Computed values

ZnRu$_{4}$Ni$_{2}$Hf in Amm2 (-1.5% biaxial strain parallel to (001)) was studied in PBEsol, where its average DOS within approximately ±0.2 eV of the Fermi level equals 0.908 states/eV per atom, its strain energy equals 6.621 meV per atom and its mean in-plane stress (negative in compression) equals -5.371 GPa. Within r2SCAN+SOC, NpN (neptunium nitride) in P6$_{3}$mc is found to have an average DOS within approximately ±0.2 eV of the Fermi level of 0.496 states/eV per atom, a largest local magnetic moment (spin contribution) of 3.596 Bohr magnetons and a maximum on-site orbital magnetic moment (absolute value) of 1.485 Bohr magnetons. In experiments on NpN (Fm-3m), the ordered moment is 1.4 μB (for Np). Within r2SCAN, IrGeTe4 in P2/m (on the lattice of IrSnTe4) is found to have an average DOS within approximately ±0.2 eV of the Fermi level of 0.396 states/eV per atom. Within r2SCAN+rVV10, In$_{2}$O (indium suboxide) in P-3m1 is found to have an average DOS within approximately ±0.2 eV of the Fermi level of 0.184 states/eV per atom and an average electron speed at the Fermi level of 6.858 10⁵ m/s. Within LDA, PtMoNb$_{2}$ in P4/mmm is found to have an average DOS within approximately ±0.2 eV of the Fermi level of 0.885 states/eV per atom and an average electron speed at the Fermi level of 3.984 10⁵ m/s. Within HSE06, CeNiMg in P-62m is found to have an average DOS within approximately ±0.2 eV of the Fermi level of 0.759 states/eV per atom. Cu2NiSn in P4/mmm (-4.5% uniaxial strain along [110], other dimensions held) was studied in r2SCAN+rVV10, where its average DOS within approximately ±0.2 eV of the Fermi level equals 0.384 states/eV per atom, its average electron speed at the Fermi level equals 7.870 10⁵ m/s, its strain energy equals 25.78 meV per atom and its applied uniaxial stress (σ > 0 for tension) equals -15.22 GPa. Within optB86b-vdW, Sn$_{4}$CuCo$_{3}$ in P3m1 is found to have an average DOS within approximately ±0.2 eV of the Fermi level of 1.079 states/eV per atom, a spin polarization ratio near the Fermi energy of -48.06 % and a largest local magnetic moment (spin contribution) of 1.622 Bohr magnetons. L12 titanium trialuminide was studied in GW (G₀W₀@PBE), where its average DOS within approximately ±0.2 eV of the Fermi level equals 0.620 states/eV per atom and its average electron speed at the Fermi level equals 5.253 10⁵ m/s. Ta$_{2}$Se$_{3}$ in P2$_{1}$/m (+0.75% biaxial strain parallel to (100)) was studied in HISS, where its average DOS within approximately ±0.2 eV of the Fermi level equals 0.230 states/eV per atom, its strain energy equals 1.488 meV per atom and its mean in-plane stress (negative in compression) equals 1.512 GPa. CuSiO$_{3}$ (copper metasilicate) in R-3 was studied in PBEsol, where its average DOS within approximately ±0.2 eV of the Fermi level equals 0.541 states/eV per atom, its spin polarization ratio near the Fermi energy equals -99.55 % and its largest local magnetic moment (spin contribution) equals 0.620 Bohr magnetons. Within HISS, La2Au6Si in P-3m1 is found to have an average DOS within approximately ±0.2 eV of the Fermi level of 0.385 states/eV per atom. TaFeLaBaO$_{6}$ in Cm was studied in r2SCAN, where its average DOS within approximately ±0.2 eV of the Fermi level equals 0.370 states/eV per atom, its spin polarization ratio near the Fermi energy equals -100 % and its largest local magnetic moment (spin contribution) equals 3.690 Bohr magnetons. Within PBEsol, CeSeF in P4/nmm (at the lattice parameters of CeSF) (remark: doubtful) is found to have an average DOS within approximately ±0.2 eV of the Fermi level of 2.271 states/eV per atom. Within AM05, Rh$_{7}$Au in Fm-3m is found to have an average DOS within approximately ±0.2 eV of the Fermi level of 1.682 states/eV per atom. Within r2SCAN, In$_{2}$NiIr$_{2}$Hf$_{3}$Mg in Amm2 is found to have an average DOS within approximately ±0.2 eV of the Fermi level of 0.532 states/eV per atom, a Hill shear modulus of 59.10 GPa, a Young's modulus E in the Hill approximation of 156.6 GPa, a Poisson's ratio (Hill) of 0.325, a longitudinal sound velocity v$_{l}$ (polycrystalline) of 4.240 km/s and a transverse sound velocity v$_{t}$ of the polycrystalline aggregate of 2.158 km/s. Nb$_{2}$TaSi$_{3}$Ge$_{3}$ in C2 was studied in r2SCAN, where its average DOS within approximately ±0.2 eV of the Fermi level equals 0.365 states/eV per atom. Within r2SCAN, BiZn$_{2}$CdSb in P-3m1 (-0.5% biaxial strain parallel to (0001)) is found to have an average DOS within approximately ±0.2 eV of the Fermi level of 0.287 states/eV per atom, a strain energy of 0.480 meV per atom and a mean in-plane stress (negative in compression) of -0.513 GPa. Within HSE06, Ba2HfNbO6 in Fm-3m (+3% biaxial strain in the (111) plane, other dimensions held) is found to have an average DOS within approximately ±0.2 eV of the Fermi level of 0.199 states/eV per atom. Within r2SCAN+D3(BJ), rhombohedral bismuth (-1% biaxial strain parallel to (10-10)) is found to have an average DOS within approximately ±0.2 eV of the Fermi level of 0.071 states/eV per atom. Within PBEsol+SOC, NiUP$_{2}$ in P4/nmm (+1% biaxial strain parallel to (001)) is found to have an average DOS within approximately ±0.2 eV of the Fermi level of 1.332 states/eV per atom, a largest local magnetic moment (spin contribution) of 0.836 Bohr magnetons and a maximum on-site orbital magnetic moment (absolute value) of 1.137 Bohr magnetons. Ga$_{5}$Al$_{3}$Ca$_{2}$ in Amm2 ((010)-plane biaxial strain: +3%, cell clamped out of plane) was studied in BLYP, where its average DOS within approximately ±0.2 eV of the Fermi level equals 0.237 states/eV per atom. Within rev-vdW-DF2, HfVCN in R3m (-0.75% axial strain in the [1-100] direction) is found to have an average DOS within approximately ±0.2 eV of the Fermi level of 0.447 states/eV per atom and an average electron speed at the Fermi level of 3.981 10⁵ m/s. Within HISS+SOC, Pt6GaGe in I-42m (+1.6% biaxial strain in the (001) plane, other dimensions held) is found to have an average DOS within approximately ±0.2 eV of the Fermi level of 0.425 states/eV per atom. Within v2-sregTM, Cd2HgTe3 in I4/mmm is found to have an average DOS within approximately ±0.2 eV of the Fermi level of 0.460 states/eV per atom. AuPtO$_{2}$ in P2/m (-2% axial strain in the [001] direction) was studied in HSE06, where its average DOS within approximately ±0.2 eV of the Fermi level equals 0.089 states/eV per atom. CdNi$_{2}$AgSc$_{4}$ in R-3m was studied in BLYP, where its average DOS within approximately ±0.2 eV of the Fermi level equals 0.784 states/eV per atom. Sc$_{2}$AsSb in R-3m (+0.75% biaxial strain parallel to (10-10)) was studied in SCAN, where its average DOS within approximately ±0.2 eV of the Fermi level equals 0.162 states/eV per atom and its average electron speed at the Fermi level equals 6.598 10⁵ m/s. InPt$_{2}$ in I4/mmm (at 15 GPa) was studied in r2SCAN+SOC, where its average DOS within approximately ±0.2 eV of the Fermi level equals 0.374 states/eV per atom, its average electron speed at the Fermi level equals 7.620 10⁵ m/s and its enthalpy difference with respect to the P63/mmc structure equals 49.81 meV per atom. Nb2Co7 in C2/m was studied in mBEEF, where its average DOS within approximately ±0.2 eV of the Fermi level equals 0.991 states/eV per atom, its spin polarization ratio near the Fermi energy equals -41.58 % and its largest local magnetic moment (spin contribution) equals 1.456 Bohr magnetons. Within r2SCAN, Ru$_{3}$WTi$_{2}$Si$_{3}$ in Amm2 is found to have an average DOS within approximately ±0.2 eV of the Fermi level of 0.656 states/eV per atom. Zr2CoPtSi2 in C2/m was studied in HSE06, where its average DOS within approximately ±0.2 eV of the Fermi level equals 0.338 states/eV per atom, its Hill shear modulus equals 120.3 GPa, its Young's modulus E in the Hill approximation equals 299.4 GPa, its Poisson's ratio (Hill) equals 0.244, its longitudinal sound velocity v$_{l}$ (polycrystalline) equals 6.338 km/s and its transverse sound velocity v$_{t}$ of the polycrystalline aggregate equals 3.687 km/s.